{"formula": "monoclinic HfO₂", "sg": "P2₁/c, No. 14", "case": "H-Ba pair (Hᵢ–Ba_Hf), charge 0, spin 1/2, about C1 symmetry, nucleus: Hf with 8 O at 2.04 to 2.88 Å, 2.15 Å from the atom with the most spin", "xc": "r2SCAN on HSE06 geometries", "remark": "this charge is never the stable one; the isotropic part lacks core polarization", "isotropic ¹⁷⁷Hf hyperfine coupling a [MHz]": -10.1, "axial ¹⁷⁷Hf hyperfine coupling b (A∥ = a + 2b) [MHz]": -0.55}